[r2SCAN] WHfN [No. 157], (112̄0) biaxial strain, ε = +1.6%: strain component in the direction normal to (112̄0) = -1.177 %
[PBEsol] C14 Laves phase Fe₂Ti [No. 194], (112̄0) biaxial strain, ε = -1%: strain component in the direction normal to (112̄0) = 0.980 %
[PBE] Cr2Si [P-3m1], -2.4% biaxial strain in the (11-20) plane (remark: doubtful): strain component in the direction normal to (112̄0) = 1.973 %
[PBEsol] In₂CuCoLi₄ [No. 160], (112̄0) biaxial strain, ε = +1.5%: strain component in the direction normal to (112̄0) = -0.932 %
[PBEsol] Mg2Mn3AlSe8 [R-3m], -1% biaxial strain in the (11-20) plane: strain component in the direction normal to (112̄0) = 1.010 %
[PBEsol] Co₂RuSi₆ [No. 164], (112̄0) biaxial strain, ε = +2%: strain component in the direction normal to (112̄0) = -2.212 %
[PBE] wurtzite AlSb [P63mc], +1% biaxial strain in the (11-20) plane: strain component in the direction normal to (112̄0) = -0.579 %
[r2SCAN] magnesium antimonide [No. 164], (112̄0) biaxial strain, ε = -1%: strain component in the direction normal to (112̄0) = 0.788 %
[r2SCAN] Fe₆ZrGe₆ [No. 191], (112̄0) biaxial strain, ε = +1.2%: strain component in the direction normal to (112̄0) = -0.534 %
[PBEsol] TiZrBa₂S₆ [No. 164], (112̄0) biaxial strain, ε = -1.2%: strain component in the direction normal to (112̄0) = 0.695 %
[PBEsol] Ni₆TaHf [No. 187], (112̄0) biaxial strain, ε = -1%: strain component in the direction normal to (112̄0) = 0.842 %
[r2SCAN] SnGe₃ [No. 156], (112̄0) biaxial strain, ε = +1%: strain component in the direction normal to (112̄0) = -0.467 %
[PBEsol] ZnCd₇S₈ [No. 156], (112̄0) biaxial strain, ε = +1.6%: strain component in the direction normal to (112̄0) = -1.729 %
[PBE+D3(BJ)] Sn₂S₃Se [No. 156], (112̄0) biaxial strain, ε = -3%: strain component in the direction normal to (112̄0) = 1.355 %
[PBE] wurtzite mercury telluride [No. 186], (112̄0) biaxial strain, ε = -1.2%: strain component in the direction normal to (112̄0) = 1.192 %
[PBE] CoMnV₂As₂ [No. 160], (112̄0) biaxial strain, ε = -1.5%: strain component in the direction normal to (112̄0) = 1.279 %